DFT results

Crystal	Case	Method	Remark	Result
O adatom layer on the Si/Ti-terminated TiSi2(131) slab (Strukturbericht C54, bulk lattice parameters a < b < c)	slab area 1.11 × 10⁻¹⁴ cm² per cell	optB88-vdW//rev-vdW-DF2	not checked against measurements; the surface itself rearranges	average formation energy per adsorbate at a coverage of 8.1 nm⁻², relative to gas-phase O2 -4.09 eV; average formation energy per adsorbate at a coverage of 10.9 nm⁻², relative to gas-phase O2 -4.02 eV
an adlayer of BH on Ru(0001)	1.02 nm² cell	optB88-vdW//rev-vdW-DF2	lies above a mixture of thinner and denser layers in rev-vdW-DF2	mean reaction energy per adsorbate for forming the adlayer from BH3(g) and H2(g), at 3.9 nm⁻² -1.74 eV; mean reaction energy per adsorbate for forming the adlayer from BH3(g) and H2(g), at 9.8 nm⁻² -1.77 eV
Cp/Mo(321)	slab area 1.67 × 10⁻¹⁴ cm² per cell	optB88-vdW//rev-vdW-DF2	not checked against measurements	mean reaction energy per adsorbate for forming the adlayer from CH4(g) and H2(g), at 0.6 nm⁻² 3.16 eV; mean reaction energy per adsorbate for forming the adlayer from CH4(g) and H2(g), at 1.2 nm⁻² 3.37 eV; mean reaction energy per adsorbate for forming the adlayer from CH4(g) and H2(g), at 1.8 nm⁻² 3.44 eV; mean reaction energy per adsorbate for forming the adlayer from CH4(g) and H2(g), at 2.4 nm⁻² 3.47 eV; mean reaction energy per adsorbate for forming the adlayer from CH4(g) and H2(g), at 3.0 nm⁻² 3.62 eV; mean reaction energy per adsorbate for forming the adlayer from CH4(g) and H2(g), at 3.6 nm⁻² 3.94 eV
CH3C adlayer on the Mo/Si-terminated (110) surface of tetragonal MoSi2	slab area 1.25 × 10⁻¹⁴ cm² per cell	r2SCAN+rVV10//rev-vdW-DF2	not checked against measurements; the surface itself rearranges	mean reaction energy per adsorbate for forming the adlayer from CH4(g) and H2(g), at 8.8 nm⁻² 2.29 eV; mean reaction energy per adsorbate for forming the adlayer from CH4(g) and H2(g), at 9.6 nm⁻² 2.43 eV; mean reaction energy per adsorbate for forming the adlayer from CH4(g) and H2(g), at 10.4 nm⁻² 2.55 eV